We ran MS-PBEl on RuCo2Al3 (P4/mmm) and found that its theoretical band gap is 0.00 eV.